monoclinic Si7C (Pm) (pressure: 2.5 GPa) was studied in hybrid DFT (HSE06), where its calculated band gap equals 0.00 eV.

Within DFT (r2SCAN), CaIrIn (Pnma) is found to have an energy of formation of -0.53 eV/atom.

Within PET-MAD-S 1.6 (machine-learned potential), tetragonal NbSbO5 (P4/nmm) is found to have a volume of 14.2 Å³/atom.

orthorhombic ZrRhP (Pnma) was studied in hybrid DFT (HSE06), where its volume equals 15.1 Å³/atom.

orthorhombic Rh2Cu7 (Fmmm) was studied in DFT (r2SCAN), where its bulk modulus equals 184 GPa.

cubic SiSe (Fm-3m) was studied in rev-vdW-DF2, where its calculated band gap equals 0.00 eV.

NiP (Cmcm) was studied in optB88-vdW, where its density of states within about 0.4 eV of the Fermi level equals 0.470 states/eV per atom.

YbIrIn5 (P4/mmm) was studied in r²SCAN-L, where its energy of formation equals -0.41 eV/atom.

tetragonal LaPtPb2Si (I4mm) was studied in HISS, where its calculated band gap equals 0.00 eV.

cubic Rb2MgCdF6 (Fm-3m) was studied in DFT (r2SCAN), where its Poisson's ratio (Hill average) equals 0.285, its longitudinal speed of sound in a polycrystal equals 5.138 km/s, its transverse speed of sound in a polycrystal equals 2.819 km/s and its elastic Debye temperature equals 378.7 K.

Within DFT (LDA), monoclinic NiGe2P3 (Cm) is found to have a volume of 18.0 Å³/atom.

Within hybrid DFT (HSE06), monoclinic In2Ga2S5Se (C2) (remark: doubtful: the cell isn't fully relaxed) is found to have a mean electron mass of 0.09 m_e.